Ca3VCl8 (space group R-3m) / r2SCAN+U+rVV10 / average Ca Bader charge 1.59 e / average V Bader charge 1.45 e / average Cl Bader charge -0.78 e
Y4SbPTe2 (space group P2/m), 121Sb Mössbauer spectrum / r2SCAN+rVV10 / Sb Mössbauer isomer shift with respect to InSb 1.67 mm/s / quadrupole coupling eQV_zz at the Sb site -0.46 mm/s / EFG tensor eigenvalue Vzz for Sb 1.06 ×10²¹ V/m² / EFG asymmetry (Sb) 0.60
C24H26N2O14Zn2 (space group P-1) / r2SCAN+rVV10 / B/G ratio 2.84 / longitudinal speed of sound 4.56 km/s / transverse speed of sound 2.23 km/s / average sound speed v_avg 2.51 km/s / Debye temperature θD 356 K / κ_min 1.1 W m-1 K-1
CaYCuAu (space group Amm2) / r2SCAN / product of resistivity and electron mean free path along the least favourable axis 27.1 ×10⁻¹⁶ Ω m²